Computed values

crystal  symmetry  system  observed  theory  remark  result
Sn$_{2}$Si$_{6}$Ge$_{3}$C$_{5}$  Imm2  -  -  GGA-PBEsol  -  average DOS within approximately ±0.4 eV of the Fermi level 0.138 states/eV per atom
MgZnO2  P4/mmm  (110) surface, 10.6 Å film  -  GGA-PBEsol  -  electron affinity (EA) 3.26 eV
ZrHfN$_{2}$  R$\bar{3}$m  neutral carbon interstitial defect ($\mathrm{C_{i}}$), supercell size: 28 atoms  -  r²SCAN  -  average DOS within approximately ±0.4 eV of the Fermi level 0.271 states/eV per atom
BaSrCa2N2Cl2  R3m  Te substituting for Cl (next to 3 Ca and 3 Sr), 1 in 8  -  SevenNet-l3i5 (machine-learned potential)  -  substitution energy E$_{sub}$ 2.26 eV
zinc silicon nitride(11$\bar{2}$0) surface  P3m1  film 4.6 angstroms in thickness  -  PET-MAD-S 1.6 (machine-learned potential)  -  surface energy 1.50 J/m²
Ga$_{3}$ScO$_{6}$  P1  -  -  GGA-PBE  -  unit-cell parameter a 3.110 Å; b lattice parameter 5.880 Å; c-axis length 6.544 Å; calculated density 5.249 g/cm3; mean nearest-neighbor separation 1.928 Å; mean Sc–neighbor distance (4 nearest neighbors) 2.034 Å
SnNiCoSi  P4mm  -  -  GGA-PBEsol  -  calculated energy band gap 0.00 eV
rock salt titanium carbide  Fm$\bar{3}$m  neutral interstitial carbon ($\mathrm{C_{i}}$), in the titanium-rich limit, using a cell of 32 atoms  -  MACE-MPA-0 (machine-learned potential)  -  defect formation enthalpy ΔH$_{f}$ 5.06 eV
In$_{3}$GaSb$_{3}$As  Aem2  -  -  GGA-PBEsol  -  enthalpy of mixing ΔH$_{mix}$ from the Pmm2 end members GaIn$_{3}$As$_{4}$ and GaIn$_{3}$Sb$_{4}$ 9.010 meV per atom
Sn$_{4}$Nb$_{4}$S$_{11}$ClSe$_{4}$  P3m1  -  -  PBE+D3(BJ)  doubtful  average DOS within approximately ±0.4 eV of the Fermi level 0.359 states/eV per atom
sphalerite (zinc sulfide)  -  (110) facet, film 3.8 angstroms in thickness  bulk ZnS (β, F-43m): band gap 3.6 eV (0 K)  PBEsol+D3  -  calculated energy band gap 2.82 eV
Ge$_{3}$SiO$_{8}$  C2/m  -  -  WC  -  cell volume per atom 9.2 Å³ per atom